Q: What does DFT (r2SCAN) give for W₃Ta₂NbPt₆ in C2/m?
A: The electronic density of states near the Fermi level (within about 0.4 eV) is 0.623 states/eV per atom and the excess enthalpy over a mechanical mixture of Cmmm WNbPt₂ and Cmmm WTaPt₂ is -0.631 meV/atom.

Task: estimate the DFT (r2SCAN) result for neutral antisite scandium on the indium sublattice (site 3 of 4) in ordered Sc₀.₁₂₅In₀.₈₇₅N in C2/m (32-atom cell).
Answer: mean radial displacement of the defect's first coordination shell (positive outward) -0.031 Å and maximum host-atom displacement Δr_max 0.047 Å